Simulation summary

[r2SCAN] Mg₁₂Y [I4/mmm]: elastic tensor component C11 = 92.3 GPa, elastic tensor component C12 = 11.5 GPa, elastic tensor component C13 = 20.7 GPa, elastic tensor component C33 = 79.5 GPa, elastic tensor component C44 = 32.1 GPa, elastic tensor component C66 = 24.6 GPa
[r2SCAN+U] NiMg₁₄SrO₁₆ [Pmmm]: electron density-of-states effective mass = 17 m_e, effective density of states at the conduction band edge at 300 K = 1.8e+21 cm^-3, CB1–CB2 separation within the CBM spin channel = 0.18 eV, hole effective mass = 0.77 m_e, density-of-states mass md* for holes = 5.3 m_e, effective density of states in the valence band at 300 K = 3.1e+20 cm^-3
[r2SCAN] V₂IrBaO₈ [P3̄]: net magnetization = 0.00 μB per atom
[r2SCAN] Au₂La₂Ge₃ [Cmcm]: reflectance at a wavelength of 450 nm = 51 %, reflectance at a wavelength of 550 nm = 51 %, reflectance at a wavelength of 633 nm = 54 %, reflectance at a wavelength of 650 nm = 55 %
[r2SCAN+rVV10] RbAcSeS [R3m]: mean atoms-in-molecules (AIM) basin volume for Rb = 29.5 Å^3, mean atoms-in-molecules (AIM) basin volume for Ac = 25.5 Å^3, mean atoms-in-molecules (AIM) basin volume for Se = 42.0 Å^3, mean atoms-in-molecules (AIM) basin volume for S = 39.1 Å^3
[HSE06] CrAuS₂ [R3m]: calculated bandgap energy = 1.75 eV
[r2SCAN] CuIrScY [F4̄3m]: absorptive part of the interband relative permittivity at 3 eV = 8.5, absorptive part of the interband relative permittivity at 5 eV = 13
[r2SCAN+rVV10] BiMnNa [P4/nmm]: closest Mn–Bi contact distance = 2.85 Å, closest Na–Bi contact distance = 3.25 Å
[r2SCAN] Pt₅Ni₄Mn [Pmmm]: size of the spin moment per manganese atom with spin-orbit interaction included = 3.92 Bohr magnetons, size of the spin moment per nickel atom with spin-orbit interaction included = 0.93 Bohr magnetons, spin contribution to the total magnetic moment with SOC = 0.60 μB per formula unit
[r2SCAN] Pt₂Ir₄Rh₃ [C2/m]: volume per atom = 14.3 Å³ per atom
[r2SCAN] LaIrPdSn2 [P4/nmm]: average net Bader charge per La atom = 1.62 e, average net Bader charge per Ir atom = -1.07 e, average net Bader charge per Pd atom = -1.07 e, average net Bader charge per Sn atom = 0.26 e
[r2SCAN] GaMgKF₆ [Imma]: average net Bader charge per K atom = 0.94 e, average net Bader charge per Mg atom = 1.79 e, average net Bader charge per Ga atom = 2.21 e, average net Bader charge per F atom = -0.82 e